First-principles data

tetragonal PbTiO₃(100) on an orthorhombic Sb₂Se₃(100) substrate by r2SCAN+rVV10 with HSE06 band edges → valence band offset of PbTiO₃ with respect to Sb₂Se₃ -0.425 eV, conduction band offset of PbTiO₃ with respect to Sb₂Se₃ 1.09 eV
PtTe₂/WTeSe heterobilayer by HSE06 with r2SCAN's spin-orbit shift → computed bandgap of WTeSe 1.49 eV, computed bandgap of PtTe₂ 0.646 eV